Calculated properties

the reaction Ru(tmm)(CO)3* + O* → Ru(tmm)(CO)2* + CO2* on Ru(0001), tmm: trimethylenemethane; harmonic transition-state theory on r²SCAN+rVV10//rev-vdW-DF2 (remark: the same calculation in rev-vdW-DF2 missed its lab check on barriers; only an estimate, as no saddle converged); log10 of the site-normalized forward rate constant in s⁻¹ at unit coverages, 200 °C -5.0; log10 of the site-normalized forward rate constant in s⁻¹ at unit coverages, 300 °C -1.9; log10 of the site-normalized forward rate constant in s⁻¹ at unit coverages, 400 °C 0.2; common logarithm of the rate constant of the back reaction in s⁻¹ per site, at 300 °C and unit coverages 4.0
the reaction NH2NH* → NH2* + NH* on Mo(111); harmonic transition-state theory on r²SCAN+rVV10//rev-vdW-DF2 (remark: the same calculation in rev-vdW-DF2 missed its lab check on barriers); decadic logarithm of the forward rate coefficient in s⁻¹ at 200 °C 9.4; decadic logarithm of the forward rate coefficient in s⁻¹ at 300 °C 10.1; decadic logarithm of the forward rate coefficient in s⁻¹ at 400 °C 10.7; common logarithm of the rate constant of the back reaction in s⁻¹ per site, at 300 °C and unit coverages -9.4
SiClF(a) → SiF(a) + Cl(a) on CoSi(100)-Co/Si; harmonic transition-state theory on RPBE//rev-vdW-DF2 (remark: the saddle has no imaginary mode on a rigid slab); decadic logarithm of the forward rate coefficient in s⁻¹ at 200 °C 9.1; decadic logarithm of the forward rate coefficient in s⁻¹ at 300 °C 9.7; decadic logarithm of the forward rate coefficient in s⁻¹ at 400 °C 10.2; common logarithm of the rate constant of the back reaction in s⁻¹ per site, at 300 °C and unit coverages 10.5
cleavage of hydrogen from surface-bound CH2CHCHCH2, with CH2CHCHCH and H both staying adsorbed, on θ-CuAl2(001) terminated by aluminum; harmonic transition-state theory on optB88-vdW//rev-vdW-DF2 (remark: the same calculation in rev-vdW-DF2 missed its lab check on barriers); decadic logarithm of the forward rate coefficient in s⁻¹ at 200 °C -3.4; decadic logarithm of the forward rate coefficient in s⁻¹ at 300 °C -0.4; decadic logarithm of the forward rate coefficient in s⁻¹ at 400 °C 1.7; common logarithm of the rate constant of the back reaction in s⁻¹ per site, at 300 °C and unit coverages 1.9; log10 of the fraction of gas-phase collisions with the surface that lead to reaction at 300 °C -2.5
SiCl3CH2CHCH2* → SiCl2CH2CHCH2* + Cl* on the Si-terminated CoSi2(111) surface; harmonic transition-state theory on r²SCAN+rVV10//rev-vdW-DF2 (remark: the same calculation in rev-vdW-DF2 missed its lab check on barriers); decadic logarithm of the forward rate coefficient in s⁻¹ at 200 °C 1.2; decadic logarithm of the forward rate coefficient in s⁻¹ at 300 °C 3.2; decadic logarithm of the forward rate coefficient in s⁻¹ at 400 °C 4.6; common logarithm of the rate constant of the back reaction in s⁻¹ per site, at 300 °C and unit coverages -7.5; log10 of the fraction of gas-phase collisions with the surface that lead to reaction at 300 °C -8.7
scission of surface-bound CH2CH into surface-bound CH2 and CH on the N/Ti termination of TiN(100); harmonic transition-state theory on RPBE//rev-vdW-DF2; decadic logarithm of the forward rate coefficient in s⁻¹ at 200 °C -13.9; decadic logarithm of the forward rate coefficient in s⁻¹ at 300 °C -9.3; decadic logarithm of the forward rate coefficient in s⁻¹ at 400 °C -6.1; common logarithm of the rate constant of the back reaction in s⁻¹ per site, at 300 °C and unit coverages 10.4
dissociation step AlH2(N(CH3)2)(ad) → AlH2(ad) + N(CH3)2(ad) on the W(110) slab; harmonic transition-state theory on optB88-vdW//rev-vdW-DF2 (remark: the same calculation in rev-vdW-DF2 missed its lab check on barriers); decadic logarithm of the forward rate coefficient in s⁻¹ at 200 °C 8.8; decadic logarithm of the forward rate coefficient in s⁻¹ at 300 °C 9.6; decadic logarithm of the forward rate coefficient in s⁻¹ at 400 °C 10.3; common logarithm of the rate constant of the back reaction in s⁻¹ per site, at 300 °C and unit coverages 8.2; log10 of the fraction of gas-phase collisions with the surface that lead to reaction at 300 °C 0.0
O–O bond cleavage (O2* → 2 O*) on Rh(111) at a Cp precoverage of 1.3 per nm², supercell area of 1.57 nm²; harmonic transition-state theory on RPBE//rev-vdW-DF2; decadic logarithm of the forward rate coefficient in s⁻¹ at 200 °C 11.7; decadic logarithm of the forward rate coefficient in s⁻¹ at 300 °C 11.9; decadic logarithm of the forward rate coefficient in s⁻¹ at 400 °C 12.1; common logarithm of the rate constant of the back reaction in s⁻¹ per site, at 300 °C and unit coverages -8.8
surface reaction CpAl(N(CH3)2)2(ads) → CpAl(N(CH3)2)(ads) + N(CH3)2(ads) on Al/Ni-terminated NiAl(110); harmonic transition-state theory on rev-vdW-DF2 (remark: this method missed its lab check on barriers); decadic logarithm of the forward rate coefficient in s⁻¹ at 200 °C 6.6; decadic logarithm of the forward rate coefficient in s⁻¹ at 300 °C 7.8; decadic logarithm of the forward rate coefficient in s⁻¹ at 400 °C 8.6; common logarithm of the rate constant of the back reaction in s⁻¹ per site, at 300 °C and unit coverages 7.6; log10 of the fraction of gas-phase collisions with the surface that lead to reaction at 300 °C 0.0
the reaction CCHCCHCO* → CHCCHC* + CO* on Ni(111); harmonic transition-state theory on optB88-vdW//rev-vdW-DF2 (remark: the same calculation in rev-vdW-DF2 missed its lab check on barriers); decadic logarithm of the forward rate coefficient in s⁻¹ at 200 °C 6.0; decadic logarithm of the forward rate coefficient in s⁻¹ at 300 °C 7.4; decadic logarithm of the forward rate coefficient in s⁻¹ at 400 °C 8.3; common logarithm of the rate constant of the back reaction in s⁻¹ per site, at 300 °C and unit coverages -0.1
surface reaction CH3N_ads → CH2N_ads + H_ads on tetragonal MoSi2(110) terminated by both Mo and Si atoms; harmonic transition-state theory on rev-vdW-DF2 (remark: this method missed its lab check on barriers); decadic logarithm of the forward rate coefficient in s⁻¹ at 200 °C 5.7; decadic logarithm of the forward rate coefficient in s⁻¹ at 300 °C 6.8; decadic logarithm of the forward rate coefficient in s⁻¹ at 400 °C 7.6; common logarithm of the rate constant of the back reaction in s⁻¹ per site, at 300 °C and unit coverages 9.0
dissociation of adsorbed Ti(CH3)Cl3 into Ti(CH2)Cl3* and H* on Si-terminated C54 TiSi2(111); harmonic transition-state theory on rev-vdW-DF2 (remark: this method missed its lab check on barriers); decadic logarithm of the forward rate coefficient in s⁻¹ at 200 °C 3.8; decadic logarithm of the forward rate coefficient in s⁻¹ at 300 °C 5.4; decadic logarithm of the forward rate coefficient in s⁻¹ at 400 °C 6.5; common logarithm of the rate constant of the back reaction in s⁻¹ per site, at 300 °C and unit coverages 5.6; log10 of the fraction of gas-phase collisions with the surface that lead to reaction at 300 °C -3.5
H2* + F* → HF* + H* on Ir(111); harmonic transition-state theory on RPBE//rev-vdW-DF2 (remark: a stray imaginary mode, so a lower structure may lie near; no saddle was found on the path); log10 of the site-normalized forward rate constant in s⁻¹ at unit coverages, 200 °C 12.8; log10 of the site-normalized forward rate constant in s⁻¹ at unit coverages, 300 °C 12.9; log10 of the site-normalized forward rate constant in s⁻¹ at unit coverages, 400 °C 13.0; common logarithm of the rate constant of the back reaction in s⁻¹ per site, at 300 °C and unit coverages 7.1
the reaction Ni(CH2CHCH2)2* → Ni(CH2CHCH2)(CH2CHCH)* + H* on Ni/Si-terminated NiSi(111); harmonic transition-state theory on RPBE//rev-vdW-DF2; decadic logarithm of the forward rate coefficient in s⁻¹ at 200 °C 1.4; decadic logarithm of the forward rate coefficient in s⁻¹ at 300 °C 3.4; decadic logarithm of the forward rate coefficient in s⁻¹ at 400 °C 4.9; common logarithm of the rate constant of the back reaction in s⁻¹ per site, at 300 °C and unit coverages -3.4; log10 of the fraction of gas-phase collisions with the surface that lead to reaction at 300 °C -0.2
SiCl2SiCl3* → SiCl3* + SiCl2* step on the Si-terminated IrSi(011) surface, indexed with b < a < c; harmonic transition-state theory on r²SCAN+rVV10//rev-vdW-DF2 (remark: the same calculation in rev-vdW-DF2 missed its lab check on barriers; the barrier may be too low, as DFT didn't follow the whole path); decadic logarithm of the forward rate coefficient in s⁻¹ at 200 °C 7.0; decadic logarithm of the forward rate coefficient in s⁻¹ at 300 °C 8.1; decadic logarithm of the forward rate coefficient in s⁻¹ at 400 °C 8.8; common logarithm of the rate constant of the back reaction in s⁻¹ per site, at 300 °C and unit coverages -5.3
scission of surface-bound Co(CO)3 into surface-bound Co(CO)2 and CO on the Al/Co termination of CoAl(110); harmonic transition-state theory on RPBE//rev-vdW-DF2 (remark: may include the slab's own magnetism; an earlier saddle may be higher); decadic logarithm of the forward rate coefficient in s⁻¹ at 200 °C 10.9; decadic logarithm of the forward rate coefficient in s⁻¹ at 300 °C 11.3; decadic logarithm of the forward rate coefficient in s⁻¹ at 400 °C 11.6; common logarithm of the rate constant of the back reaction in s⁻¹ per site, at 300 °C and unit coverages 5.5
reaction Ti(N(CH3)2)3* → Ti(N(CH3)2)2* + N(CH3)2* on Si-terminated TiSi(210) (axes b < c < a); harmonic transition-state theory on optB88-vdW//rev-vdW-DF2 (remark: the same calculation in rev-vdW-DF2 missed its lab check on barriers); decadic logarithm of the forward rate coefficient in s⁻¹ at 200 °C 4.6; decadic logarithm of the forward rate coefficient in s⁻¹ at 300 °C 6.3; decadic logarithm of the forward rate coefficient in s⁻¹ at 400 °C 7.5; common logarithm of the rate constant of the back reaction in s⁻¹ per site, at 300 °C and unit coverages 10.3
Al–CH3 scission step Al[MeC(NMe)2](CH3)* → Al[MeC(NMe)2]* + CH3* on Al3Sc(111) (Al/Sc-terminated), Me-amd: N,N'-dimethylacetamidinate; harmonic transition-state theory on optB88-vdW//rev-vdW-DF2 (remark: the same calculation in rev-vdW-DF2 missed its lab check on barriers); decadic logarithm of the forward rate coefficient in s⁻¹ at 200 °C 1.1; decadic logarithm of the forward rate coefficient in s⁻¹ at 300 °C 3.2; decadic logarithm of the forward rate coefficient in s⁻¹ at 400 °C 4.6; common logarithm of the rate constant of the back reaction in s⁻¹ per site, at 300 °C and unit coverages 8.3
the reaction Ti(N(CH3)2)3(Cp)* → Ti(N(CH3)2)2(Cp)* + N(CH3)2* on Al-terminated γ-TiAl(110); harmonic transition-state theory on RPBE//rev-vdW-DF2 (remark: may include the slab's own magnetism; the reactant is unbound in this method, so this means little); decadic logarithm of the forward rate coefficient in s⁻¹ at 200 °C 1.5; decadic logarithm of the forward rate coefficient in s⁻¹ at 300 °C 3.2; decadic logarithm of the forward rate coefficient in s⁻¹ at 400 °C 4.4
surface step AlF* + H* → Al* + HF* on the Al/Ir-terminated IrAl(110) surface; harmonic transition-state theory on r²SCAN+rVV10//rev-vdW-DF2 (remark: the same calculation in rev-vdW-DF2 missed its lab check on barriers; no saddle was found on the path); log10 of the site-normalized forward rate constant in s⁻¹ at unit coverages, 200 °C -17.8; log10 of the site-normalized forward rate constant in s⁻¹ at unit coverages, 300 °C -12.3; log10 of the site-normalized forward rate constant in s⁻¹ at unit coverages, 400 °C -8.5
step in which adsorbed RuCl2(CO)3 and adsorbed AlCl2 react to give adsorbed RuCl(CO)3 and adsorbed AlCl3 on Al-terminated RuAl(100); harmonic transition-state theory on RPBE//rev-vdW-DF2 (remark: no saddle, as the path falls straight to the products); log10 of the site-normalized forward rate constant in s⁻¹ at unit coverages, 200 °C 9.6; log10 of the site-normalized forward rate constant in s⁻¹ at unit coverages, 300 °C 10.1; log10 of the site-normalized forward rate constant in s⁻¹ at unit coverages, 400 °C 10.4; common logarithm of the rate constant of the back reaction in s⁻¹ per site, at 300 °C and unit coverages 3.7
cleavage of RhH(PF3)4* into RhH(PF3)3* and PF3* on MnP-type RhSi(011) terminated by Si (axis convention b < a < c); harmonic transition-state theory on r²SCAN+rVV10//rev-vdW-DF2 (remark: the same calculation in rev-vdW-DF2 missed its lab check on barriers); decadic logarithm of the forward rate coefficient in s⁻¹ at 200 °C 7.4; decadic logarithm of the forward rate coefficient in s⁻¹ at 300 °C 8.3; decadic logarithm of the forward rate coefficient in s⁻¹ at 400 °C 8.9; common logarithm of the rate constant of the back reaction in s⁻¹ per site, at 300 °C and unit coverages -14.0; log10 of the fraction of gas-phase collisions with the surface that lead to reaction at 300 °C -2.6